- alpha-CaGe2: r2SCAN hyperbolic bandwidth 0.00 eV, avg. Im ε_inter for λ from 800 to 2500 nm 3.2
- SnPdBaSb (Cmcm, no. 63): r²SCAN+rVV10 hyperbolic bandwidth 0.00 eV, avg. Im ε_inter for λ from 800 to 2500 nm 27
- Sr4Zn3Sb8 (I-42m): r²SCAN+rVV10 hyperbolic bandwidth 1.19 eV, avg. Im ε_inter for λ from 800 to 2500 nm 11
- In2Rh3Sb (Cmcm, no. 63): r2SCAN hyperbolic bandwidth 0.00 eV, avg. Im ε_inter for λ from 800 to 2500 nm 35
- AgY (Pnma, no. 62): r2SCAN hyperbolic bandwidth 0.00 eV, avg. Im ε_inter for λ from 800 to 2500 nm 39
- Zn2Au4CuCa (R-3m, no. 166): r2SCAN hyperbolic bandwidth 0.00 eV, avg. Im ε_inter for λ from 800 to 2500 nm 42
- Sc3Zr5 (Cmmm): r2SCAN hyperbolic bandwidth 0.00 eV, avg. Im ε_inter for λ from 800 to 2500 nm 45
- Zn2Mg3La (C2/m, no. 12): r2SCAN hyperbolic bandwidth 0.00 eV, avg. Im ε_inter for λ from 800 to 2500 nm 39
- In3Hg2AuLi3 (P-62m, no. 189): r2SCAN hyperbolic bandwidth 0.00 eV, avg. Im ε_inter for λ from 800 to 2500 nm 37
- CuPd3Sb (P21/m, no. 11): r2SCAN hyperbolic bandwidth 0.00 eV, avg. Im ε_inter for λ from 800 to 2500 nm 43
- Ba2MgCu3Sn4 (P-4m2): r2SCAN hyperbolic bandwidth 0.00 eV, avg. Im ε_inter for λ from 800 to 2500 nm 23
- Y6Ni2Ru (Immm): r2SCAN hyperbolic bandwidth 0.00 eV, avg. Im ε_inter for λ from 800 to 2500 nm 33
- PtRh2Ru (P4/mmm, no. 123): r2SCAN hyperbolic bandwidth 0.00 eV, avg. Im ε_inter for λ from 800 to 2500 nm 109
- AuY4TeS2 (P2/m, no. 10): r2SCAN hyperbolic bandwidth 0.00 eV, avg. Im ε_inter for λ from 800 to 2500 nm 25
- La2Pd4AgGa3 (P-4m2): r2SCAN hyperbolic bandwidth 0.00 eV, avg. Im ε_inter for λ from 800 to 2500 nm 37
- Y6C2AsSe3 (C2/m): r2SCAN hyperbolic bandwidth 0.00 eV, avg. Im ε_inter for λ from 800 to 2500 nm 0.75
- IrNb4Ta5 (P4/mmm, no. 123): r2SCAN hyperbolic bandwidth 0.00 eV, avg. Im ε_inter for λ from 800 to 2500 nm 47
- Pt2Hf2Sr (I4/mmm, no. 139): r2SCAN hyperbolic bandwidth 0.00 eV, avg. Im ε_inter for λ from 800 to 2500 nm 28
- SnAlZn (P4/nmm, no. 129): r2SCAN hyperbolic bandwidth 0.00 eV, avg. Im ε_inter for λ from 800 to 2500 nm 69
- La6PdAg (I4/mmm): r2SCAN hyperbolic bandwidth 0.00 eV, avg. Im ε_inter for λ from 800 to 2500 nm 42
- InAgCu (Ima2, no. 46): r2SCAN hyperbolic bandwidth 0.00 eV, avg. Im ε_inter for λ from 800 to 2500 nm 54
- Ga3Pt8La3 (C2/m, no. 12): r2SCAN hyperbolic bandwidth 0.00 eV, avg. Im ε_inter for λ from 800 to 2500 nm 44
- Zr6GeTe2 (P-62m, no. 189): r2SCAN hyperbolic bandwidth 0.00 eV, avg. Im ε_inter for λ from 800 to 2500 nm 36
- BiGaIn3 (P21/m, no. 11): r²SCAN+rVV10 hyperbolic bandwidth 0.00 eV, avg. Im ε_inter for λ from 800 to 2500 nm 87
- LaScIn (P4/nmm): r2SCAN hyperbolic bandwidth 0.00 eV, avg. Im ε_inter for λ from 800 to 2500 nm 28
- Pt4PdSr2Sb3 (P-4m2, no. 115): r2SCAN hyperbolic bandwidth 0.00 eV, avg. Im ε_inter for λ from 800 to 2500 nm 21
- GaIn2Ag (P4/mmm, no. 123): r2SCAN hyperbolic bandwidth 0.00 eV, avg. Im ε_inter for λ from 800 to 2500 nm 68
- Sr2RhSn8 (P4/mmm): r2SCAN hyperbolic bandwidth 0.00 eV, avg. Im ε_inter for λ from 800 to 2500 nm 78
- AgY2Sr (P4mm, no. 99): r2SCAN hyperbolic bandwidth 0.00 eV, avg. Im ε_inter for λ from 800 to 2500 nm 28
- AgCoTi2 (P4/mmm, no. 123): r2SCAN hyperbolic bandwidth 0.00 eV, avg. Im ε_inter for λ from 800 to 2500 nm 35
- Sr2NiGa7 (P-4m2): r2SCAN hyperbolic bandwidth 0.00 eV, avg. Im ε_inter for λ from 800 to 2500 nm 26
- SnGa3Zn4La2 (P-4m2, no. 115): r2SCAN hyperbolic bandwidth 0.00 eV, avg. Im ε_inter for λ from 800 to 2500 nm 37